DFT results

Calculations on the reaction [C2H2N3]* + MoCl5 → Cl* + [C2H2N3]MoCl4 at a full inhibitor layer of 1,2,4-triazole (bound by triazole + OH* → C2H2N3* + H2O; 3.4 per nm²) on non-crystalline SiO₂ with 4.1 surface OH groups per square nanometer (1.45 nm² cell, gas at 10 Pa) with transition-state theory on HSE06-D3(BJ)//r2SCAN+rVV10 (remark: not checked against measurements; one patch of a glass that a learned potential made; the slab has a lower form; with estimated vibrations) yield a log10 of the net rate per site in s⁻¹, ignoring competing reactions (250 °C) of -0.1, a log10 of the net rate per site in s⁻¹, ignoring competing reactions (400 °C) of -0.3 and a log10 of the net rate per site in s⁻¹, ignoring competing reactions (550 °C) of -0.5.